| crystal | symmetry | method | result |
|---|---|---|---|
| monoclinic Sc5CO5 | C2/m | r2SCAN | (ρλ)_max (worst transport axis) 32.7 ×10⁻¹⁶ Ω m² |
| monoclinic C26H20N2 | C2 | r2SCAN+rVV10 shifted to the HSE06 gap | static refractive index n(0) 1.95; electronic contribution to the dielectric constant 3.80; real part of the complex refractive index at 589 nm 2.11; long-wavelength birefringence 0.514; birefringence at 589 nm 0.716; lowest photon energy with direct absorption coefficient α_dir ≥ 1 μm⁻¹ 2.53 eV |
| monoclinic Rb2WCl2F4 | C2/m | r2SCAN+U shifted to the HSE06 gap | static refractive index n(0) 1.64; electronic contribution to the dielectric constant 2.68; real part of the complex refractive index at 589 nm 1.66; long-wavelength birefringence 0.120; birefringence at 589 nm 0.133; lowest photon energy with direct absorption coefficient α_dir ≥ 1 μm⁻¹ 3.95 eV |
| tetragonal SrIrAs | I4_1md | r2SCAN | interband ε2 at 3 eV 6.4; interband ε2 at 5 eV 3.9 |
| hexagonal PrZnGa | P6_3/mmc | r2SCAN | single-crystal elastic constant C11 159 GPa; single-crystal elastic constant C12 35.0 GPa; single-crystal elastic constant C13 45.6 GPa; single-crystal elastic constant C33 88.3 GPa; single-crystal elastic constant C44 60.5 GPa |
| huntite-type yttrium gallium borate | - | r2SCAN | electric field gradient Vzz at Y -4.82 ×10²¹ V/m²; electric field gradient asymmetry η at the yttrium nucleus 0.00; electric field gradient Vzz at Ga -1.26 ×10²¹ V/m²; electric field gradient asymmetry η at the gallium nucleus 0.00; size of the Ga NMR quadrupolar coupling CQ 5.19 MHz; highest nuclear quadrupole resonance frequency of gallium 2.60 MHz |
| tetragonal SrCo2Al9 | I4_1/amd | r2SCAN | size of the Co NMR quadrupolar coupling CQ 12.0 MHz; highest nuclear quadrupole resonance frequency of cobalt 2.57 MHz |
| cubic NbMn2 | Fd-3m | r2SCAN | bulk modulus K 103 GPa |
| Hf2Ti4C3S3 | C2/c | r2SCAN | ⟨V_Bader⟩(Hf) 11.7 Å³; ⟨V_Bader⟩(Ti) 9.0 Å³; ⟨V_Bader⟩(C) 13.9 Å³; ⟨V_Bader⟩(S) 19.7 Å³ |
| LiAcTh2N4 | Cmcm | r2SCAN+SOC | valence-band spin splitting 0.00 meV; valence-band spin-splitting strength αv 0.00 eV Å; spin splitting ΔCB 0.00 meV; coefficient α of the linear-in-k spin splitting in the conduction band 0.00 eV Å |
| rhombohedral Ba6IrPt2 | R-3 | r2SCAN | NN Ba–Ir separation 3.07 angstrom; NN Ba–Pt separation 3.14 angstrom |
| monoclinic Tl3Cu2O4 | C2/c | r2SCAN | calculated band gap 0.2 eV |
| CaMg2Zn10 | Fmmm | r2SCAN | size of the Mg NMR quadrupolar coupling CQ 2.92 MHz; highest nuclear quadrupole resonance frequency of magnesium 0.800 MHz |
| tetragonal RbLaCr2O8 | P4/nnc | r2SCAN | ⟨V_Bader⟩(Rb) 27.3 Å³; ⟨V_Bader⟩(La) 18.1 Å³; ⟨V_Bader⟩(Cr) 7.1 Å³; ⟨V_Bader⟩(O) 15.9 Å³ |
| monoclinic K3Tm2ScSe6 | C2/m | r2SCAN+rVV10 | NN Sc–Se separation 2.75 angstrom; NN Tm–Se separation 2.82 angstrom; NN K–Se separation 3.23 angstrom |
| tetragonal KLi2PSe4 | I-42m | r2SCAN+rVV10 | formation energy per atom -1.0 eV atom⁻¹ |